{"compound": "the gas-phase reaction Nb(OMe)5 → NbH(OMe)4 + HCHO", "method": "CCSD(T)//PBE0-D3(BJ)", "remark": "not checked against measurements; the saddle lies below the separated products", "one-step enthalpic barrier at 298 K [kJ/mol]": 192.3}
{"compound": "gas-phase oxidative addition of SiH₄ to Pt(CH₃)₂(CO)₂ to form PtH(SiH₃)(CH₃)₂(CO)₂", "method": "CCSD(T)//ωB97X-D3(BJ)", "remark": "the same calculation in ωB97M-V missed its lab check on activation energies; its basis overbinds saddles with such heavy atoms, so the barrier is probably too low", "ΔH‡(298 K) relative to separated reactants on the singlet surface [kJ/mol]": 82.0}
{"compound": "gas-phase reaction TiF₄ + N₂H₄ → Ti(NH₂NH)F₃ + HF", "method": "r²SCAN-D4//ωB97X-D3(BJ)", "remark": "the same calculation in ωB97M-V missed its lab check on activation energies; the saddle lies below the separated products", "ΔH‡(298 K) relative to separated reactants on the singlet surface [kJ/mol]": 22.2}
{"compound": "gas-phase reaction W(NMe2)6 + NH3 → W(NH2)(NMe2)5 + HNMe2", "method": "ωB97M(2)//PBE0-D3(BJ)", "remark": "not checked against measurements; the barrier from the reactants' complex may be much higher", "ΔH^‡ at 298 K for one step, referenced to isolated reactants [kJ/mol]": 250.3}
{"compound": "homogeneous gas reaction SiH₄ + GeH₂ → GeH₃SiH₃ (bond insertion)", "method": "r²SCAN-D4//ωB97X-D3(BJ)", "remark": "the same calculation in ωB97M-V missed its lab check on activation energies", "ΔH‡(298 K) relative to separated reactants on the singlet surface [kJ/mol]": -46.0}
{"compound": "the gas-phase reaction P(OEt)3 + H2O → P(OH)(OEt)2 + EtOH", "method": "PBE0-D3(BJ)", "remark": "not checked against measurements; the barrier from the reactants' complex may be much higher", "ΔH^‡ at 298 K for one step, referenced to isolated reactants [kJ/mol]": 149.8, "entropy of activation at 298 K and 1 bar (elementary step, from separated reactants) [J/(mol K)]": -163}
{"compound": "gas-phase reaction As(vinyl)3 → AsH(vinyl)2 + C2H2", "method": "ωB97M-V//PBE0-D3(BJ)", "remark": "not checked against measurements", "one-step enthalpic barrier at 298 K [kJ/mol]": 345.3, "one-step Gibbs energy of the transition state relative to the reactants at 298 K and 1 bar [kJ/mol]": 348, "one-step Gibbs energy of the transition state relative to the reactants at 500 K and 1 bar [kJ/mol]": 350, "one-step Gibbs energy of the transition state relative to the reactants at 700 K and 1 bar [kJ/mol]": 352}
{"compound": "gas-phase protolysis Rh(Me-amd)(CO)2 + HCOOH → Rh(HCOO)(CO)2 + HMe-amd", "system": "HMe-amd: N,N'-dimethylacetamidine, Me-amd: N,N'-dimethylacetamidinate", "method": "r²SCAN-D4//ωB97X-D3(BJ)", "remark": "the same calculation in ωB97M-V missed its lab check on activation energies; the saddle lies below the separated products", "ΔH‡(298 K) relative to separated reactants on the singlet surface [kJ/mol]": -7.1}
{"compound": "gas-phase silylation Cu(P(CH3)3)(acac) + SiH4 → Cu(P(CH3)3)(SiH3) + Hacac", "system": "Hacac: acetylacetone (enol), acac: acetylacetonate", "method": "ωB97M-V//ωB97X-D3(BJ)", "remark": "not checked against measurements", "ΔH‡(298 K) relative to separated reactants on the singlet surface [kJ/mol]": 115.2}
{"compound": "gas-phase reaction HCOOH → CO2 + H2", "method": "r²SCAN+rVV10//PBE0-D3(BJ)", "remark": "the same calculation in ωB97M-V missed its lab check on main-group barriers", "enthalpy barrier at 298 K for one step [kJ/mol]": 261.3}
{"compound": "gas-phase reaction Mo(cyclo[CH2CHCHCHCHCHCH])(CO)2 + Si(OH)2(OSiH3)2 → MoH(cyclo[CH2CHCHCHCHCHCH])(OSi(OH)(OSiH3)2)(CO)2", "system": "second reactant: a molecular model of a geminal silanol; surface modeled: silica", "method": "PBE0-D3(BJ)//ωB97X-D3(BJ)", "remark": "not checked against measurements", "ΔH‡(298 K) relative to separated reactants on the singlet surface [kJ/mol]": -14.6}
{"compound": "gas-phase reaction SiH2(NMe2)2 + H2O → SiH2(NMe2)(OH) + HNMe2", "method": "r²SCAN-D4//PBE0-D3(BJ)", "remark": "not checked against measurements; the barrier from the reactants' complex may be much higher", "ΔH^‡ at 298 K for one step, referenced to isolated reactants [kJ/mol]": 50.2}
{"compound": "abstraction reaction Si(CH₃)₄ + OH → Si(CH₂)(CH₃)₃ + H₂O in the gas phase", "method": "PW6B95-D3(BJ)//ωB97X-D3(BJ)", "remark": "the same calculation in ωB97M-V missed its lab check on activation energies", "enthalpy of the doublet transition state relative to the separated reactants at 298 K [kJ/mol]": -9.8}
{"compound": "the gas-phase protolysis AlCl3 + HCOOH → Al(HCOO)Cl2 + HCl", "method": "PBE0-D3(BJ)//ωB97X-D3(BJ)", "remark": "the same calculation in ωB97M-V missed its lab check on activation energies", "ΔH‡(298 K) relative to separated reactants on the singlet surface [kJ/mol]": -26.9}
{"compound": "the gas-phase reaction Al(NEt2)3 + H2S → Al(NEt2)2(SH) + HNEt2", "method": "ωB97M(2)//PBE0-D3(BJ)", "remark": "not checked against measurements; the reactants first form a complex; the barrier from the reactants' complex may be much higher", "ΔH^‡ at 298 K for one step, referenced to isolated reactants [kJ/mol]": -10.2}
{"compound": "homogeneous gas reaction RhCl(PF₃)₂ + SiH₂ → Rh(SiH₂Cl)(PF₃)₂ (bond insertion)", "method": "PW6B95-D3(BJ)//ωB97X-D3(BJ)", "remark": "the same calculation in ωB97M-V missed its lab check on activation energies", "ΔH‡(298 K) relative to separated reactants on the singlet surface [kJ/mol]": -206.4}
{"compound": "gas-phase reaction As(OEt)3 → As(OH)(OEt)2 + C2H4", "method": "ωB97M-V//PBE0-D3(BJ) in PySCF", "remark": "not checked against measurements", "one-step enthalpic barrier at 298 K [kJ/mol]": 247.6}
{"compound": "the gas-phase reaction SiMe3(NC4H8) + H2O → SiMe3(OH) + pyrrolidine", "system": "NC4H8: pyrrolidino", "method": "ωB97M-V//PBE0-D3(BJ)", "remark": "not checked against measurements; the barrier from the reactants' complex may be much higher", "ΔH^‡ at 298 K for one step, referenced to isolated reactants [kJ/mol]": 77.1, "ΔG‡ (298 K, 1 bar), one step, relative to separated reactants [kJ/mol]": 126, "ΔG‡ (500 K, 1 bar), one step, relative to separated reactants [kJ/mol]": 160, "ΔG‡ (700 K, 1 bar), one step, relative to separated reactants [kJ/mol]": 192}
{"compound": "gas-phase reaction Ti(N(CH3)2)4 + Si(NH2)4 → Ti(NHSi(NH2)3)(N(CH3)2)3 + HN(CH3)2", "system": "second reactant: a molecular model of an amino group; surface modeled: silicon nitride", "method": "r²SCAN-D4//ωB97X-D3(BJ)", "remark": "not checked against measurements; another of the model's groups binds in the highest saddle, which may lie too low", "ΔH‡(298 K) relative to separated reactants on the singlet surface [kJ/mol]": 26.6}
{"compound": "the gas-phase reaction TeH(tBu) → Te + isobutane", "method": "CCSD(T)//PBE0-D3(BJ)", "remark": "not checked against measurements; the products need a change of spin", "one-step enthalpic barrier at 298 K [kJ/mol]": 160.2}
{"compound": "gas-phase reaction AuMe3(PMe3) + H2O → AuMe2(OH)(PMe3) + CH4", "method": "ωB97M(2)//PBE0-D3(BJ)", "remark": "not checked against measurements; the barrier from the reactants' complex may be much higher", "ΔH^‡ at 298 K for one step, referenced to isolated reactants [kJ/mol]": 133.7}
{"compound": "the gas-phase ligand exchange GaF3 + SiH2Cl2 → GaClF2 + SiH2ClF", "method": "PBE0-D3(BJ)//ωB97X-D3(BJ)", "remark": "not checked against measurements", "ΔH‡(298 K) relative to separated reactants on the singlet surface [kJ/mol]": -32.3}
{"compound": "gas-phase reaction Al(CH₃)₃ + CH₃OH → Al(CH₃O)(CH₃)₂ + CH₄", "method": "ωB97M-V//ωB97X-D3(BJ)", "remark": "this method missed its lab check on activation energies", "ΔH‡(298 K) relative to separated reactants on the singlet surface [kJ/mol]": -21.6}
{"compound": "gas-phase silylation reaction Al(CH₃)₃ + Si₂H₆ → Al(SiH₃)(CH₃)₂ + SiH₃CH₃", "method": "ωB97M-V//ωB97X-D3(BJ)", "remark": "not checked against measurements", "ΔH‡(298 K) relative to separated reactants on the singlet surface [kJ/mol]": 127.9}
{"compound": "gas-phase reaction Al(CH3O)Cl2 → AlHCl2 + HCHO", "method": "RPBE//PBE0-D3(BJ)", "remark": "the same calculation in ωB97M-V missed its lab check on main-group barriers; the saddle lies below the separated products", "enthalpy barrier at 298 K for one step [kJ/mol]": 165.5}
{"compound": "gas-phase reaction Ru(C2H5)Cp(CO)2 + Si(OH)(CH3)(OSiH3)2 → Ru(OSi(CH3)(OSiH3)2)Cp(CO)2 + C2H6", "system": "second reactant: a molecular model of a silanol beside a methyl; surface modeled: a low-k organosilicate", "method": "ωB97M-V//ωB97X-D3(BJ)", "remark": "not checked against measurements", "ΔH‡(298 K) relative to separated reactants on the singlet surface [kJ/mol]": 230.2}
{"compound": "the gas-phase reaction CH3C(O)OH + Si(CH3)(OSiH3)3 → CH4 + Si(OSiH3)3(OC(O)(CH3))", "system": "second reactant: a molecular model of a methyl; surface modeled: a low-k organosilicate", "method": "PW6B95-D3(BJ)//ωB97X-D3(BJ)", "remark": "not checked against measurements", "ΔH‡(298 K) relative to separated reactants on the singlet surface [kJ/mol]": 140.7}
{"compound": "gas-phase reaction AlH3(NMe3) → AlH(NMe3) + H2", "method": "ωB97M(2)//PBE0-D3(BJ)", "remark": "not checked against measurements", "one-step enthalpic barrier at 298 K [kJ/mol]": 281.5}
{"compound": "gas-phase reaction SiH3OCH(CH2N(CH3)2)(CH3) → CH3N(CH3)CH2C(CH3)O + SiH4", "method": "r²SCAN-D4//PBE0-D3(BJ)", "remark": "the same calculation in ωB97M-V missed its lab check on main-group barriers", "enthalpy barrier at 298 K for one step [kJ/mol]": 234.1}
{"compound": "gas-phase reaction Nb((CH3)3CN)(N(CH3)2)3 → Nb((CH3)3CN)(CH3NCH2)(N(CH3)2) + HN(CH3)2", "method": "ωB97M-V//PBE0-D3(BJ)", "remark": "this method missed its lab check on main-group barriers; the saddle lies below the separated products", "enthalpy barrier at 298 K for one step [kJ/mol]": 147.1}
{"compound": "abstraction reaction SiHCl₃ + CH₃ → SiHCl₂ + CH₃Cl in the gas phase", "method": "r²SCAN-D4//ωB97X-D3(BJ)", "remark": "the same calculation in ωB97M-V missed its lab check on activation energies", "enthalpy of the doublet transition state relative to the separated reactants at 298 K [kJ/mol]": 118.6}
{"compound": "the gas-phase reaction HCl + SiH(NH2)3 → H2 + SiCl(NH2)3", "system": "second reactant: a molecular model of a hydride on nitride; surface modeled: silicon nitride", "method": "PBE0-D3(BJ)//ωB97X-D3(BJ)", "remark": "not checked against measurements", "ΔH‡(298 K) relative to separated reactants on the singlet surface [kJ/mol]": 73.5}